Task: estimate the scalar-relativistic Hartree-Fock result for an isolated Mg⁰–As⁰ atom pair (energies in the center-of-mass system, collision at zero impact parameter, lowest state found) (remark: not checked against measurements).
Answer: minimum internuclear distance at a collision energy of 1000 eV 0.4622 Å and minimum internuclear distance at a collision energy of 3000 eV 0.3056 Å

Q: What does scalar-relativistic MP2 give for an isolated He⁰–Br⁰ atom pair (energies in the center-of-mass system, collision at zero impact parameter, lowest state found) (remark: not checked against measurements)?
A: The minimum internuclear distance at a collision energy of 1 eV is 1.831 Å, the minimum internuclear distance at a collision energy of 3 eV is 1.509 Å, the minimum internuclear distance at a collision energy of 10 eV is 1.153 Å, the minimum internuclear distance at a collision energy of 30 eV is 0.856 Å, the minimum internuclear distance at a collision energy of 100 eV is 0.607 Å and the minimum internuclear distance at a collision energy of 300 eV is 0.4054 Å.

Q: What does scalar-relativistic ωB97M-V give for an isolated H⁰–Cd⁰ atom pair (energies in the center-of-mass system, collision at zero impact parameter, lowest state found) (remark: not checked against measurements)?
A: The minimum internuclear distance at a collision energy of 1 eV is 1.290 Å, the minimum internuclear distance at a collision energy of 3 eV is 1.164 Å, the minimum internuclear distance at a collision energy of 10 eV is 0.957 Å, the minimum internuclear distance at a collision energy of 30 eV is 0.737 Å, the minimum internuclear distance at a collision energy of 100 eV is 0.517 Å and the minimum internuclear distance at a collision energy of 300 eV is 0.3502 Å.

Task: estimate the scalar-relativistic LDA result for an isolated Zn⁰–Re⁰ atom pair (energies in the center-of-mass system, collision at zero impact parameter, lowest state found) (remark: not checked against measurements; lacks spin-orbit coupling, which matters here).
Answer: minimum internuclear distance at a collision energy of 1 eV 2.042 Å, minimum internuclear distance at a collision energy of 3 eV 1.854 Å, minimum internuclear distance at a collision energy of 10 eV 1.609 Å, minimum internuclear distance at a collision energy of 30 eV 1.368 Å and minimum internuclear distance at a collision energy of 100 eV 1.100 Å

Q: What does scalar-relativistic LDA give for an isolated Ar⁰–Tc⁰ atom pair (energies in the center-of-mass system, collision at zero impact parameter, lowest state found) (remark: not checked against measurements)?
A: The minimum internuclear distance at a collision energy of 1 eV is 2.102 Å, the minimum internuclear distance at a collision energy of 3 eV is 1.840 Å, the minimum internuclear distance at a collision energy of 10 eV is 1.573 Å, the minimum internuclear distance at a collision energy of 30 eV is 1.315 Å, the minimum internuclear distance at a collision energy of 100 eV is 1.031 Å and the minimum internuclear distance at a collision energy of 300 eV is 0.801 Å.

Q: What does scalar-relativistic MP2 give for an isolated La⁰–Hf⁰ atom pair (energies in the center-of-mass system, collision at zero impact parameter, lowest state found) (remark: not checked against measurements; lacks spin-orbit coupling, which matters here; far from CCSD(T), as second order isn't enough)?
A: The minimum internuclear distance at a collision energy of 1 eV is 1.992 Å, the minimum internuclear distance at a collision energy of 3 eV is 1.910 Å and the minimum internuclear distance at a collision energy of 10 eV is 1.741 Å.

Task: estimate the scalar-relativistic LDA result for an isolated pair of neutral Ca and Cr atoms (lowest electronic state found, head-on collision, by centre-of-mass energy) (remark: not checked against measurements).
Answer: minimum internuclear distance at a collision energy of 1000 eV 0.4875 Å and minimum internuclear distance at a collision energy of 3000 eV 0.3268 Å

Task: estimate the scalar-relativistic LDA result for an isolated C⁰–Sc⁰ atom pair (energies in the center-of-mass system, collision at zero impact parameter, lowest state found) (remark: not checked against measurements).
Answer: minimum internuclear distance at a collision energy of 1000 eV 0.3229 Å and minimum internuclear distance at a collision energy of 3000 eV 0.1952 Å

Task: estimate the scalar-relativistic PBE0 result for an isolated Fe⁰–Ba⁰ atom pair (energies in the center-of-mass system, collision at zero impact parameter, lowest state found) (remark: not checked against measurements).
Answer: minimum internuclear distance at a collision energy of 1000 eV 0.624 Å and minimum internuclear distance at a collision energy of 3000 eV 0.4487 Å

Q: What does scalar-relativistic MP2 give for an isolated Cu⁰–Rh⁰ atom pair (energies in the center-of-mass system, collision at zero impact parameter, lowest state found) (remark: not checked against measurements)?
A: The minimum internuclear distance at a collision energy of 1000 eV is 0.608 Å and the minimum internuclear distance at a collision energy of 3000 eV is 0.437 Å.

Task: estimate the scalar-relativistic MP2 result for a single gas-phase pair of neutral Re atoms (energies in the center-of-mass system, collision at zero impact parameter, lowest state found) (remark: not checked against measurements; lacks spin-orbit coupling, which matters here; far from CCSD(T), as second order isn't enough).
Answer: minimum internuclear distance at a collision energy of 1 eV 1.662 Å, minimum internuclear distance at a collision energy of 3 eV 1.630 Å, minimum internuclear distance at a collision energy of 10 eV 1.546 Å and minimum internuclear distance at a collision energy of 30 eV 1.407 Å

Task: estimate the scalar-relativistic CCSD(T) result for an isolated Si⁰–Xe⁰ atom pair (energies in the center-of-mass system, collision at zero impact parameter, lowest state found) (remark: not checked against measurements).
Answer: minimum internuclear distance at a collision energy of 1 eV 2.345 Å, minimum internuclear distance at a collision energy of 3 eV 2.074 Å, minimum internuclear distance at a collision energy of 10 eV 1.756 Å, minimum internuclear distance at a collision energy of 30 eV 1.457 Å, minimum internuclear distance at a collision energy of 100 eV 1.110 Å and minimum internuclear distance at a collision energy of 300 eV 0.819 Å

Q: What does scalar-relativistic ωB97M-V give for an isolated pair of neutral Fe and As atoms (lowest electronic state found, head-on collision, by centre-of-mass energy) (remark: not checked against measurements)?
A: The minimum internuclear distance at a collision energy of 1 eV is 1.762 Å, the minimum internuclear distance at a collision energy of 3 eV is 1.654 Å, the minimum internuclear distance at a collision energy of 10 eV is 1.466 Å, the minimum internuclear distance at a collision energy of 30 eV is 1.254 Å, the minimum internuclear distance at a collision energy of 100 eV is 1.002 Å and the minimum internuclear distance at a collision energy of 300 eV is 0.781 Å.

Task: estimate the scalar-relativistic ωB97M-V result for an isolated Xe⁰–Hf⁰ atom pair (energies in the center-of-mass system, collision at zero impact parameter, lowest state found) (remark: not checked against measurements).
Answer: minimum internuclear distance at a collision energy of 300 eV 1.007 Å, minimum internuclear distance at a collision energy of 1000 eV 0.747 Å and minimum internuclear distance at a collision energy of 3000 eV 0.551 Å

Task: estimate the scalar-relativistic CCSD(T) result for an isolated pair of neutral F and S atoms (lowest electronic state found, head-on collision, by centre-of-mass energy) (remark: not checked against measurements).
Answer: minimum internuclear distance at a collision energy of 1000 eV 0.3431 Å and minimum internuclear distance at a collision energy of 3000 eV 0.2103 Å

Q: What does scalar-relativistic Hartree-Fock give for an isolated pair of neutral Ge and Au atoms (lowest electronic state found, head-on collision, by centre-of-mass energy) (remark: not checked against measurements)?
A: The minimum internuclear distance at a collision energy of 1 eV is 1.962 Å, the minimum internuclear distance at a collision energy of 3 eV is 1.841 Å, the minimum internuclear distance at a collision energy of 10 eV is 1.640 Å, the minimum internuclear distance at a collision energy of 30 eV is 1.417 Å, the minimum internuclear distance at a collision energy of 100 eV is 1.157 Å and the minimum internuclear distance at a collision energy of 300 eV is 0.920 Å.

Q: What does scalar-relativistic r2SCAN give for an isolated Zn⁰–Ba⁰ atom pair (energies in the center-of-mass system, collision at zero impact parameter, lowest state found) (remark: not checked against measurements)?
A: The minimum internuclear distance at a collision energy of 1 eV is 2.440 Å, the minimum internuclear distance at a collision energy of 3 eV is 2.103 Å, the minimum internuclear distance at a collision energy of 10 eV is 1.745 Å, the minimum internuclear distance at a collision energy of 30 eV is 1.439 Å, the minimum internuclear distance at a collision energy of 100 eV is 1.129 Å and the minimum internuclear distance at a collision energy of 300 eV is 0.886 Å.

Q: What does scalar-relativistic MP2 give for an isolated Sn⁰–Tl⁰ atom pair (energies in the center-of-mass system, collision at zero impact parameter, lowest state found) (remark: not checked against measurements; lacks spin-orbit coupling, which matters here)?
A: The minimum internuclear distance at a collision energy of 1 eV is 2.145 Å, the minimum internuclear distance at a collision energy of 3 eV is 2.013 Å, the minimum internuclear distance at a collision energy of 10 eV is 1.797 Å, the minimum internuclear distance at a collision energy of 30 eV is 1.558 Å and the minimum internuclear distance at a collision energy of 100 eV is 1.284 Å.

Q: What does scalar-relativistic LDA give for an isolated Y⁰–Cd⁰ atom pair (energies in the center-of-mass system, collision at zero impact parameter, lowest state found) (remark: not checked against measurements)?
A: The minimum internuclear distance at a collision energy of 1 eV is 2.296 Å, the minimum internuclear distance at a collision energy of 3 eV is 2.075 Å, the minimum internuclear distance at a collision energy of 10 eV is 1.774 Å, the minimum internuclear distance at a collision energy of 30 eV is 1.482 Å, the minimum internuclear distance at a collision energy of 100 eV is 1.175 Å and the minimum internuclear distance at a collision energy of 300 eV is 0.925 Å.

Task: estimate the scalar-relativistic Hartree-Fock result for an isolated O⁰–Cl⁰ atom pair (energies in the center-of-mass system, collision at zero impact parameter, lowest state found) (remark: not checked against measurements).
Answer: minimum internuclear distance at a collision energy of 1000 eV 0.3369 Å and minimum internuclear distance at a collision energy of 3000 eV 0.2051 Å

Task: estimate the scalar-relativistic MP2 result for an isolated Cu⁰–Br⁰ atom pair (energies in the center-of-mass system, collision at zero impact parameter, lowest state found) (remark: not checked against measurements).
Answer: minimum internuclear distance at a collision energy of 1 eV 1.624 Å, minimum internuclear distance at a collision energy of 3 eV 1.560 Å, minimum internuclear distance at a collision energy of 10 eV 1.425 Å, minimum internuclear distance at a collision energy of 30 eV 1.237 Å and minimum internuclear distance at a collision energy of 100 eV 0.999 Å

Q: What does scalar-relativistic r2SCAN give for an isolated Kr⁰–Sn⁰ atom pair (energies in the center-of-mass system, collision at zero impact parameter, lowest state found) (remark: not checked against measurements)?
A: The minimum internuclear distance at a collision energy of 1000 eV is 0.681 Å and the minimum internuclear distance at a collision energy of 3000 eV is 0.4784 Å.

Q: What does scalar-relativistic ωB97M-V give for an isolated Au⁰–Bi⁰ atom pair (energies in the center-of-mass system, collision at zero impact parameter, lowest state found) (remark: not checked against measurements; lacks spin-orbit coupling, which matters here)?
A: The minimum internuclear distance at a collision energy of 1 eV is 2.082 Å, the minimum internuclear distance at a collision energy of 3 eV is 1.989 Å, the minimum internuclear distance at a collision energy of 10 eV is 1.813 Å, the minimum internuclear distance at a collision energy of 30 eV is 1.596 Å and the minimum internuclear distance at a collision energy of 100 eV is 1.328 Å.

Q: What does scalar-relativistic LDA give for an isolated Cl⁰–Kr⁰ atom pair (energies in the center-of-mass system, collision at zero impact parameter, lowest state found) (remark: not checked against measurements)?
A: The minimum internuclear distance at a collision energy of 1 eV is 2.114 Å, the minimum internuclear distance at a collision energy of 3 eV is 1.919 Å, the minimum internuclear distance at a collision energy of 10 eV is 1.636 Å, the minimum internuclear distance at a collision energy of 30 eV is 1.341 Å, the minimum internuclear distance at a collision energy of 100 eV is 1.048 Å and the minimum internuclear distance at a collision energy of 300 eV is 0.776 Å.

Q: What does scalar-relativistic CCSD(T) give for an isolated Co⁰–Mo⁰ atom pair (energies in the center-of-mass system, collision at zero impact parameter, lowest state found) (remark: not checked against measurements)?
A: The minimum internuclear distance at a collision energy of 3 eV is 1.587 Å, the minimum internuclear distance at a collision energy of 10 eV is 1.410 Å, the minimum internuclear distance at a collision energy of 30 eV is 1.226 Å, the minimum internuclear distance at a collision energy of 100 eV is 1.002 Å, the minimum internuclear distance at a collision energy of 300 eV is 0.798 Å and the minimum internuclear distance at a collision energy of 1000 eV is 0.599 Å.

Task: estimate the scalar-relativistic CCSD(T) result for a single gas-phase pair of neutral Ti atoms (energies in the center-of-mass system, collision at zero impact parameter, lowest state found) (remark: not checked against measurements).
Answer: minimum internuclear distance at a collision energy of 10 eV 1.349 Å, minimum internuclear distance at a collision energy of 30 eV 1.158 Å, minimum internuclear distance at a collision energy of 100 eV 0.914 Å, minimum internuclear distance at a collision energy of 300 eV 0.696 Å, minimum internuclear distance at a collision energy of 1000 eV 0.4903 Å and minimum internuclear distance at a collision energy of 3000 eV 0.3282 Å

Q: What does scalar-relativistic ωB97M-V give for an isolated P⁰–Hf⁰ atom pair (energies in the center-of-mass system, collision at zero impact parameter, lowest state found) (remark: not checked against measurements)?
A: The minimum internuclear distance at a collision energy of 1000 eV is 0.567 Å and the minimum internuclear distance at a collision energy of 3000 eV is 0.3984 Å.

Task: estimate the scalar-relativistic ωB97M-V result for an isolated H⁰–Hf⁰ atom pair (energies in the center-of-mass system, collision at zero impact parameter, lowest state found) (remark: not checked against measurements).
Answer: minimum internuclear distance at a collision energy of 300 eV 0.365 Å, minimum internuclear distance at a collision energy of 1000 eV 0.2211 Å and minimum internuclear distance at a collision energy of 3000 eV 0.1273 Å

Q: What does scalar-relativistic ωB97M-V give for an isolated Mg⁰–Ar⁰ atom pair (energies in the center-of-mass system, collision at zero impact parameter, lowest state found) (remark: not checked against measurements)?
A: The minimum internuclear distance at a collision energy of 1 eV is 2.322 Å, the minimum internuclear distance at a collision energy of 3 eV is 1.898 Å, the minimum internuclear distance at a collision energy of 10 eV is 1.532 Å, the minimum internuclear distance at a collision energy of 30 eV is 1.235 Å, the minimum internuclear distance at a collision energy of 100 eV is 0.884 Å and the minimum internuclear distance at a collision energy of 300 eV is 0.621 Å.

Q: What does scalar-relativistic ωB97M-V give for an isolated Zr⁰–Cd⁰ atom pair (energies in the center-of-mass system, collision at zero impact parameter, lowest state found) (remark: not checked against measurements)?
A: The minimum internuclear distance at a collision energy of 1 eV is 2.375 Å, the minimum internuclear distance at a collision energy of 3 eV is 2.122 Å, the minimum internuclear distance at a collision energy of 10 eV is 1.799 Å, the minimum internuclear distance at a collision energy of 30 eV is 1.493 Å, the minimum internuclear distance at a collision energy of 100 eV is 1.180 Å and the minimum internuclear distance at a collision energy of 300 eV is 0.928 Å.

Task: estimate the scalar-relativistic PBE0 result for an isolated N⁰–Ga⁰ atom pair (energies in the center-of-mass system, collision at zero impact parameter, lowest state found) (remark: not checked against measurements).
Answer: minimum internuclear distance at a collision energy of 1000 eV 0.3795 Å and minimum internuclear distance at a collision energy of 3000 eV 0.2354 Å

Task: estimate the scalar-relativistic CCSD(T) result for an isolated pair of neutral N and Cu atoms (lowest electronic state found, head-on collision, by centre-of-mass energy) (remark: not checked against measurements).
Answer: minimum internuclear distance at a collision energy of 1 eV 1.385 Å, minimum internuclear distance at a collision energy of 3 eV 1.303 Å, minimum internuclear distance at a collision energy of 10 eV 1.150 Å, minimum internuclear distance at a collision energy of 30 eV 0.960 Å, minimum internuclear distance at a collision energy of 100 eV 0.728 Å and minimum internuclear distance at a collision energy of 300 eV 0.543 Å